{"formula": "cristobalite-like germanium diselenide", "sg": "#122", "case": "Ge-site K", "xc": "r2SCAN+rVV10", "remark": "this charge state isn't settled", "distance from the K atom to its nearest neighbour, Se (charge 0) [Å]": 2.93, "displacement of the K atom from the lattice site (charge 0) [Å]": 2.77, "distance from the K atom to its nearest neighbour, Se (charge -1) [Å]": 2.89, "displacement of the K atom from the lattice site (charge -1) [Å]": 2.91, "distance from the K atom to its nearest neighbour, Se (charge -3) [Å]": 2.97, "displacement of the K atom from the lattice site (charge -3) [Å]": 0.12}